## zinc-blende GaSb in #216, Er dopant on a Ga site (Er_Ga), neutral charge state, relaxed off-site Er, interstitial-vacancy-like configuration
GGA-PBEsol results
remark: from a small supercell, whose images affect the defect strongly; the host's gap nearly or wholly closes in this functional
on-site IFC of Er (softest axis): 6.2 eV/Å²
on-site force constant of Er along the intermediate principal axis: 8.0 eV/Å²
maximum principal value of the onsite force-constant tensor Φ_ii of the erbium atom: 8.0 eV/Å²